First-principles data

- MoSi2 (I4/mmm), suspended 0.77 nm diameter [001]-oriented nanowire, wire stoichiometry Mo9Si18, 27 atoms in the 1D unit cell: PBEsol on rescaled r2SCAN geometries (remark: not checked against measurements) formation energy per atom relative to the parent bulk crystal at 0 K 1.080 eV/atom, energy relative to bulk, normalised to the nominal surface area (T = 0 K) 2.49 J/m^2
- WC (P-6m2), free-standing (0001) slab, 0.43 nm thick,, 3-layer slab, W-terminated on both sides: PBEsol on rescaled r2SCAN geometries (remark: not checked against measurements) energy per atom relative to the bulk crystal at 0 K (excess atoms referenced to W metal) 1.085 eV/atom, surface energy per nominal area at 0 K (excess atoms referenced to W metal) 3.57 J/m^2